Computed values

With rev-vdW-DF2, we obtain for PbZrBr6 (P312, trigonal) a volume of 34.5 Å³/atom.